Computed values

Within r2SCAN+rVV10 with HSE06 band edges, a cubic KF(100)/triclinic Nb₂Se₉(001) heterostructure, fit 2 is found to have a VBO (film − the substrate) of -1.88 eV and a CBO (film − the substrate) of 5.03 eV.
Within r2SCAN+rVV10 with HSE06 band edges, an orthorhombic YF₃(010)/tetragonal CuGaS₂(110) heterostructure is found to have a VBO (film − the substrate) of -5.29 eV and a CBO (film − the substrate) of 2.84 eV.